DFT results

## Zn2SSe (space group Cm), (010) face, 5.8 Å film
PBEsol results
mean nearest-neighbour distance: 2.304 angstrom
film thickness (nucleus to nucleus): 4.282 angstrom
minimum distance between any two atoms: 2.247 angstrom